Calculated properties

crystal	system	method	remark	result
neutral Kr atom interacting with a neutral Hf atom in vacuum	most stable electronic state found, E = 0 for the dissociated atoms	scalar-relativistic Hartree-Fock	not checked against measurements	V(r = 0.35 Å) 8853.0 eV; V(r = 0.4 Å) 6039.0 eV; V(r = 0.45 Å) 4259.5 eV; V(r = 0.5 Å) 3065.8 eV; V(r = 0.6 Å) 1608.0 eV; V(r = 0.7 Å) 900.4 eV
an isolated pair of neutral Cr and Fe atoms	lowest electronic state found, relative to the separate atoms	scalar-relativistic LDA	not checked against measurements	V(r = 0.5 Å) 1066.4 eV; V(r = 0.6 Å) 531.3 eV; V(r = 0.7 Å) 280.7 eV; V(r = 0.8 Å) 156.2 eV; V(r = 0.9 Å) 88.16 eV; V(r = 1 Å) 48.42 eV